Within HSE06 on r2SCAN+rVV10 geometries, Zn-doped zinc-blende BeO (41.7% of cations replaced) (stress-free, one quasi-random Be28Zn20O48 cell) (remark: not checked against measurements) is found to have an E − Ewz of -10.6 meV per formula unit.
Within rev-vdW-DF2, the band of the antisymmetric Si-C stretch of CH3 bonded to Si (mixed with the rock of CH3 bonded to Si; 2 modes per cell) at the reacting site after the step O-H* + SiMe3(NMe2) → O-SiMe3* + HNMe2 on hydroxylated hexagonal La₂O₃(0001) at a coverage of 10.0 OH per nm² (1.2 nm² cell) (remark: not checked against measurements; one of several forms of this termination; the product may have lower forms) is found to have an IR intensity per cell with the field normal to the surface of 0.2 km/mol.